With a learned potential, we obtain for MoBe3B2 (P6/mmm) a height above the crystal of the lowest other structure that a search finds, as a learned potential alone relaxes both of -92 meV per atom.